{"compound": "amorphous PtSi", "system": "melt-quenched", "method": "DFT (PBEsol)", "remark": "a learned potential made the glass", "minimum Pt–Pt pair distance r_min [Å]": 2.63, "d_min(Pt–Si) [Å]": 2.26, "minimum Si–Si pair distance r_min [Å]": 2.33}